Compound	System	Method	Remark	Result
bare Ir(111)	Ru atom (bonded to 6 C, and to 4 Ir of the surface) of intact adsorbed RuCp2, coverage 0.98 per nm²	RPBE ΔSCF on r2SCAN+rVV10 geometries	its lab check passed, but had no case like this; partly dissociated, with a bond stretched by over 18%; its calibration, in a metal, may not carry over; at best metastable, as a reacted form is lower; less sure for a transition metal in a compound	Ru 3d5/2 binding energy (referenced to the Fermi level, calibrated to one measured line) 279.90 eV
amorphous In-Ga-Zn oxide (In:Ga:Zn = 1:3:6)	Ga atom (bonded to 4 O; 3.65 Å from the defect) at an O vacancy holding two H (charge 0; as two H on metals; the missing O was bonded to 1 Ga and 3 Zn; nearest metals Ga at 1.6 Å, Zn at 2.1 Å, Zn at 2.2 Å, Zn at 2.7 Å and Zn at 3.4 Å)	LAK on r2SCAN geometries	such values missed their lab check; a learned potential made the glass; the sign means little, as η is near 1	C_Q(⁷¹Ga) -19.8 MHz